Computed values

Compound	Symmetry	Theory	Mean atomic volume [Å³/atom]
VTi₂ZrC₄	C2/m	GFN1-xTB (tight binding)	9.8